Calculated properties

According to DFT (r2SCAN), tetragonal intermetallic BaSr2Au4 (space group I-42d) has a Bader partial charge averaged over Ba sites of 1.33 e, a Bader partial charge averaged over Sr sites of 1.42 e and a Bader partial charge averaged over Au sites of -1.04 e.
At the r2SCAN+rVV10 level, orthorhombic Cs2TiSb2 (cesium titanium antimonide) (space group Ibam) shows a convex hull distance ΔE_hull of 1 meV per atom, a cohesive energy Ec of 3.02 eV/atom, a density ρ of 4.23 g cm⁻³ and a SOC-corrected formation energy of -0.613 eV/atom.